DFT results

HfO6Sr2Zr [I4/m]
functional: r2SCAN meta-GGA
remark: doubtful: it includes the strain energy of another functional's geometry
formation enthalpy: -3.69 eV per atom

Cd2MgS4Zn [P3m1]
functional: rSCAN
remark: doubtful: it includes the strain energy of another functional's geometry
formation enthalpy: -1.05 eV per atom

PtS2Se2Ti [C2/m]
functional: rev-vdW-DF2
formation enthalpy: -0.80 eV per atom

Br4MgZn [Cmmm]
functional: SevenNet-0 (machine-learned potential)
formation enthalpy: -1.21 eV per atom

BrF2Na [R-3m]
functional: PET-MAD-S 1.6 (machine-learned potential)
formation enthalpy: -1.71 eV per atom

InF3 [P321]
functional: PET-MAD-S 1.6 (machine-learned potential)
formation enthalpy: -2.80 eV per atom
expt.: InF3 (R-3c): formation enthalpy -3.0831 eV/atom (298 K)

Ni2Cu2InGa [P-6m2]
functional: MACE-MPA-0 (machine-learned potential)
formation enthalpy: -0.06 eV per atom

NbPS5 [Pm]
functional: DFT (PBE)
formation enthalpy: -0.37 eV per atom

MoS2Se2W [P-6m2]
functional: PBE+D3(BJ)
formation enthalpy: -0.81 eV per atom

NbReTe4 [P-6m2]
functional: rev-vdW-DF2
formation enthalpy: -0.13 eV per atom

PtSnY [F-43m]
functional: DFT (PBEsol)
formation enthalpy: -1.05 eV per atom

YAgO2 [P-6m2], started as P-6m2
functional: DFT (PBE)
formation enthalpy: -1.95 eV per atom

ZrVSi4 [P2]
functional: r2SCAN meta-GGA
formation enthalpy: -0.40 eV per atom

Ga2Sb2Se3Te3 [Cm]
functional: r2SCAN meta-GGA
remark: doubtful: it includes the strain energy of another functional's geometry
formation enthalpy: -0.25 eV per atom

O4Pb3Zn [I4mm]
functional: MACE-MPA-0+D3(BJ) (machine-learned potential)
formation enthalpy: -1.23 eV per atom

Al2GaIn3Sb6 [P-4m2]
functional: MACE-MPA-0 (machine-learned potential)
formation enthalpy: -0.14 eV per atom

Au2B3 [P63/mmc]
functional: DFT (PBE)
formation enthalpy: 0.69 eV per atom

Pb5SiSn2 [R3m]
functional: SCAN
formation enthalpy: 0.18 eV per atom

CInMn3 [Pm-3m], spins ferromagnetic
functional: DFT (PBEsol)
formation enthalpy: -0.05 eV per atom

CaCdCu4S8Sn2 [P-42m]
functional: PET-OMat-S (machine-learned potential)
formation enthalpy: -0.57 eV per atom

Zn2SeTe [P3m1]
functional: PBEsol+D3
formation enthalpy: -0.34 eV per atom

Sm3V2Se6S2 [R-3c]
functional: DFT (PBE)
formation enthalpy: -1.57 eV per atom

Mg4O5Zn [R-3m]
functional: DFT (PBE)
formation enthalpy: -2.40 eV per atom

As2Ge4Nb3Sb2Ta [I4mm]
functional: DFT (PBEsol)
formation enthalpy: -0.42 eV per atom

PtSe4Sn [P2/m]
functional: DFT (PBE)
remark: doubtful: it includes the strain energy of another functional's geometry
formation enthalpy: -0.36 eV per atom

HfCo2NiSi4 [Pm]
functional: SevenNet-0 (machine-learned potential)
formation enthalpy: -0.47 eV per atom

HfN2Zr [Pmmn]
functional: r2SCAN meta-GGA
formation enthalpy: -1.89 eV per atom

L21 Cu2InLu
functional: revTPSS
remark: doubtful: it includes the strain energy of another functional's geometry
formation enthalpy: -0.34 eV per atom

HfLiMg14 [Amm2]
functional: SevenNet-0 (machine-learned potential)
formation enthalpy: 0.05 eV per atom

AsBiIn2 [P-4m2]
functional: r2SCAN meta-GGA
formation enthalpy: 0.04 eV per atom

lead nickel tungstate [Fm-3m]
functional: PBE+U
formation enthalpy: -1.75 eV per atom

Sn2Si3C5 [P3m1]
functional: LAK
remark: doubtful: it includes the strain energy of another functional's geometry
formation enthalpy: 0.34 eV per atom